Calculated properties

A neutral N vacancy (site 8 of 8) in Sn3GeSi2N8 (Pm) (28-atom cell, from the pure elements) was studied in DFT (LDA) (remark: doubtful: it includes the strain energy of another functional's geometry), where its E_form equals 1.5 eV. Ag_Ir (site 2 of 2) in VIr3 (I4/mmm, no. 139) (1-in-24 replacement) was studied in DFT-PBEsol, where its energy of substitution equals 1.5 eV. The (11-20) surface of K5Cl4Br (R-3m) (9.1 Å film) was studied in DFT-PBEsol, where its ionization energy equals 5.6 eV. HfZrN2 (Pmmn, no. 59) was studied in PET-OMAD-S (machine-learned potential) (remark: without LO-TO splitting), where its highest phonon wavenumber at q = 0 (without LO–TO splitting) equals 639 cm-1. TiHfCN (P4/mmm) was studied in DFT-PBE (remark: doubtful: it includes the strain energy of another functional's geometry), where its heat of formation equals -1.3 eV atom⁻¹. Within PBE0@PBE, a (110) slab of Cd2Sn3O8 (C2/m, no. 12) (film 10.9 angstroms in thickness) is found to have an ionization energy of 8.5 eV. Neutral V_Sc in Sc2AlN3 (I4/mmm, no. 139) (calculated in a cell of 30 atoms) was studied in DFT-PBE (remark: doubtful: the moment doesn't fit the electron count, so bands are partly filled on this k-mesh), where its computed maximum gap around the Fermi energy equals 0.877 eV and its computed energy separation between the highest filled and lowest empty states equals 0.000 eV. Ga4P3N (P-43m, no. 215) was studied in DFT-PBE (remark: doubtful: it includes the strain energy of another functional's geometry), where its heat of formation equals -0.2 eV atom⁻¹. Within HSE06@PBE, the (100) surface of Ba2ZrS4 (I4/mmm) (7.4 Å film) is found to have a computed band-gap energy of 2.0 eV. A freestanding sheet of 1T-SnSe2 (P-3m1, no. 164) (4L) was studied in PBE+D3, where its ionization energy equals 6.0 eV. Within DFT-PBEsol, a (11-20) slab of In3Al2PAs4 (R3m, no. 160) (film 8.4 angstroms in thickness) is found to have a computed band-gap energy of 1.2 eV. A (100) slab of tetragonal Sr2MgWO6 (film 11.1 angstroms in thickness) was studied in DFT-PBE, where its ionization energy equals 5.5 eV.